Q: What does hybrid DFT (HSE06) give for Ga vacancy near the pseudomorphic In0.5Ga0.5As/InP(001) interface (2.3 Å into the In0.5Ga0.5As from interface 1, site bonded to 4 As) (remark: one site in one model; one charge is only metastable; this method missed its lab check)?
A: The vertical level above valence band of In0.5Ga0.5As (charge -2 to -3) is 0.70 eV, the relaxation energy after the vertical transition (charge -2 to -3) is 0.14 eV, the vertical level above valence band of In0.5Ga0.5As (charge -3 to -2) is 0.45 eV, the relaxation energy after the vertical transition (charge -3 to -2) is 0.11 eV and the mass-weighted displacement ΔQ between the charge states (-2/-3) is 2.5 amu^½ Å.

Task: estimate the HSE06 ΔSCF on r2SCAN+rVV10 geometries result for an O atom (in C9H24N3O3Zr; bonded to O and C; accepting 2 H bonds from O) of the adsorbed product of the step O-Zr(NEtMe)3* + O3 → O-Zr(NEtMe)2(NMeCHMe-OOOH)* (earlier: Zr(NEtMe)4 binds at O-H and loses NEtMe as HNEtMe) on silanol-terminated SiO2 (α-cristobalite, (101) face) with 4.9 single ≡Si–OH sites per nm² (surface coverage 0.61 nm⁻²) (remark: not checked against measurements; the product may have lower forms; less sure, as electrons probably drifted into a level that the hole pulls down).
Answer: core-level O 1s binding-energy shift (relative to O bonded to O in gaseous O3) -3.14 eV

Q: What does hybrid DFT (HSE06) give for the titanium–oxygen complex (Ti_Ga–O_i) in β-gallium oxide (charge 0, spin 1/2, on the Ga site with 6 O at a mean 2.00 Å, about C1 symmetry, nucleus: Ti with 7 O at 1.92 to 2.22 Å, part of the defect, 1.93 Å from the atom with the most spin) (remark: transition-metal guests' couplings missed their lab check; this charge is never the stable one)?
A: The isotropic ⁴⁷Ti hyperfine coupling a is 5.80 MHz and the axial ⁴⁷Ti hyperfine coupling b (A∥ = a + 2b) is -0.25 MHz.

Task: estimate the DD-PBE0 on r2SCAN geometries result for an extra Ni atom in H-free amorphous silicon oxycarbide with 9% C (ground-state site in each structural model, averaged over models) (remark: not checked against measurements; the glass is a bond-switching model).
Answer: transition level above valence band (+2/+1) 2.97 eV and transition level above valence band (+1/-1) 4.81 eV

Q: What does ωB97M-V/C-PCM//B3LYP-D4 give for Zn–Se bond cleavage in Zn(OH)(H2O)2-SeH (a cluster model of ZnSe) by HF in aqueous solution (explicit solvation by 3 further H2O, 1 mol dm⁻³ etchant, mechanism in which the metal first coordinates the new ligand) (remark: this method missed its lab check; includes the metal's uptake of water; the metal may hold too few waters)?
A: The Gibbs energy of the reactant complex relative to the separated reactants (25 °C) is -40.9 kJ/mol, the Gibbs energy of the first transition state relative to the separated reactants (Zn-F forms, 25 °C) is -22.1 kJ/mol, the Gibbs energy of the intermediate relative to the separated reactants (with the bond whole and a new group other than water on the metal, 25 °C) is -49.4 kJ/mol, the Gibbs energy of the second transition state relative to the separated reactants (Zn-Se breaks, 25 °C) is 14.2 kJ/mol and the Gibbs energy of the product complex relative to the separated reactants (25 °C) is -5.0 kJ/mol.

Q: What does DFT (r2SCAN) give for a free-standing wire, 1.94 nm across and running along [110], of nickel monoaluminide (space group Pm-3m) (102-atom Al51Ni51 repeat unit, axial transport at 300 K) (remark: not checked against measurements)?
A: The ballistic conductance is 22.5 G₀, the ballistic conductance per cross-sectional area is 0.590 ×10¹⁵ S/m², the ratio to the bulk's ballistic conductance per area is 0.574 and the ratio to the bulk's conductivity (at the same constant relaxation time) is 0.330.

Task: estimate the DFT (LDA) result for polar orthorhombic (Pca21) HfO2 with Ce on 12.5% of the cation sites ((001) thin film under -2% epitaxial strain, equal biaxial, one Hf28Ce4O64 SQS supercell, single-domain, Cartesian 1 along the longest lattice vector of the polar cell, 3 along +P with fluorite as the zero of polarization) (remark: not checked against measurements).
Answer: piezoelectric constant e33 -0.98 C/m², piezoelectric constant e31 -0.52 C/m², piezoelectric constant e32 -1.27 C/m², piezoelectric constant e15 0.12 C/m² and piezoelectric constant e24 0.84 C/m²

Q: What does DFT (r2SCAN) give for an O atom (bonded to 1 In and 2 Zn at 1.92 to 2.05 Å) in amorphous InGaZnO_x (In/Ga/Zn molar ratio 1/3/2) (quenched structure 6, no defects) (remark: such values missed their lab check; a learned potential made the glass)?
A: The quadrupole coupling C_Q of ¹⁷O is 4.73 MHz and the field-gradient asymmetry η is 0.12.

Q: What does DFT (r2SCAN) give for a Zn atom (neighbours O at 1.86, 1.88 and 1.89 Å; nearest metal Zn at 2.98 Å; 2.13 Å from the defect) at an O vacancy (charge +2; the missing O was bonded to 4 Zn; nearest metals Zn at 1.8 Å, Zn at 2.1 Å, Zn at 2.4 Å, Zn at 2.5 Å and Ga at 3.0 Å) in amorphous Ga-Zn mixed oxide with a molar Ga-to-Zn ratio of 1:1 (remark: such values missed their lab check; a learned potential made the glass)?
A: The quadrupole coupling C_Q of ⁶⁷Zn is 55.2 MHz and the field-gradient asymmetry η is 0.33.

Q: What does LAK on r2SCAN geometries give for an H atom (neighbours Zn at 1.66 Å (which has 3 O), Zn at 1.68 Å (4 O); nearest O at 2.61 and 2.78 Å) at interstitial H (charge -1; as H on metal; nearest metals Zn at 1.7 Å, Zn at 1.7 Å, Ga at 2.9 Å, Zn at 3.2 Å and Zn at 3.2 Å) in amorphous Ga-Zn mixed oxide with a molar Ga-to-Zn ratio of 1:5 (remark: such values missed their lab check, which had only other elements; a learned potential made the glass; usually not the lowest form at this charge)?
A: The quadrupole coupling C_Q of ²H is -0.042 MHz and the field-gradient asymmetry η is 0.77.

Q: What does r2SCAN+rVV10 give for the removal of one surface atom as Rh(g) on N/Rh(100) with 3.5 N atoms nm⁻² adsorbed on the originally clean surface (cell area 1.15 nm²) (remark: not checked against measurements; an upper bound; its electronic state is in doubt)?
A: The removal energy (at the easiest site found, with any ligands taken from the surface) is 6.31 eV.

Task: estimate the transition-state theory with Eckart tunneling on PBE0-D3(BJ)//ωB97X-D3(BJ) result for the protolytic elimination of HCl from RuCl2(CO)3 + HCOOH to form Ru(HCOO)Cl(CO)3 in the gas phase (remark: the same calculation in ωB97M-V missed its lab check on rates; overstated, as the saddle lies below the reactants).
Answer: log10 of the rate constant in cm³ molecule⁻¹ s⁻¹ (100 °C, high-pressure limit) -11.6, log10 of the rate constant in cm³ molecule⁻¹ s⁻¹ (200 °C, high-pressure limit) -12.4, log10 of the rate constant in cm³ molecule⁻¹ s⁻¹ (300 °C, high-pressure limit) -12.8 and log10 of the rate constant in cm³ molecule⁻¹ s⁻¹ (400 °C, high-pressure limit) -13.1

Task: estimate the DFT (r2SCAN) result for K on Nb's site in amorphous Ni60Nb40 (mean over sites) (remark: a learned potential made the glass).
Answer: Bader charge of K 0.53 e, Bader volume of K 13.7 Å³, magnetic moment of K 0 μB and distance from K to its nearest atom 2.73 Å

Q: What does DFT (r2SCAN) give for antimony impurity on silicon site at an intrinsic (vacancy-type) Frank partial dislocation in silicon (space group Fd-3m) (Burgers vector 1/3⟨111⟩, line along ⟨110⟩, fault plane (111), core structure: 5/7 ring, with every atom fourfold, one defect per 15.4 Å of line)?
A: The distance from Sb to its nearest atom (in the bulk, charge +1) is 2.56 Å and the Löwdin charge of Sb (in the bulk, charge +1) is 0.34 e.

Task: estimate the r2SCAN molecular dynamics result for the recoil ejection of S from the surface of bare zinc-blende ZnS(110) (outward normal impulse on the sulfur atom, bound to the surface via 4 zinc neighbors and recessed 2.05 Å from the highest atom, recoil energy 10.14 eV, one trajectory in a 1.22 nm² cell at 0 K).
Answer: kinetic energy of the S along the normal (at 72.05 fs) 1.84 eV, kinetic energy of the S along the normal (at 85.91 fs) 1.62 eV, kinetic energy of the S along the normal (at 103.64 fs) 1.38 eV, kinetic energy of the S along the normal (at 122.66 fs) 1.16 eV, kinetic energy of the S along the normal (at 139.52 fs) 1.01 eV and kinetic energy of the S along the normal (at 160.83 fs) 0.88 eV

Q: What does transition-state theory on RPBE//r2SCAN+rVV10 give for the ligand transfer F* + Ga(CH3)3 → CH3* + GaF(CH3)2, which hands CH3 to a top Sn atom (originally bonded to 6 F) on SnF4(001) (1.65 nm² cell) (remark: r2SCAN+rVV10 missed its lab check on barriers)?
A: The log10 of the rate of crossing the barrier in s⁻¹ (from the gas at 1 Torr, per free site, 150 °C) is -15.7, the log10 of the rate of crossing the barrier in s⁻¹ (from the gas at 1 Torr, per free site, 250 °C) is -12.9 and the log10 of the rate of crossing the barrier in s⁻¹ (from the gas at 1 Torr, per free site, 350 °C) is -10.9.